DFT results

At the MACE-MPA-0 (machine-learned potential) level, trigonal Ru-Co-Cu compound Ru2Co7Cu7 [P3m1, no. 156] shows a bulk elastic modulus of 165 GPa.